crystal; case; functional; remark; Pt 4f7/2 BE (vs. EF, one-point calibration to experiment) [eV]; platinum 4f7/2 core-electron binding energy shift (ΔCEBE) from the same level in the substrate [eV]; Pt 4f7/2 initial-state shift vs. the substrate line [eV]; core-hole screening contribution to the Pt 4f7/2 BE shift relative to the substrate signal [eV]
adsorbate-free Pt(111); "surface Pt atom (bonded to 9 Pt, and to N of the adsorbate; level with the adsorbate-free surface's top heavy atom; one of 3 alike) beside the adsorbed product of the step N2H4 → NHNH2* + H* (N2H4 dissociates at a bond to H), adsorption density 0.94 nm⁻²"; r²SCAN ΔSCF on r²SCAN+rVV10 geometries; "the program warned about the relaxation's electronic state; the product may have lower forms"; 71.37; 0.31; 0.14; 0.17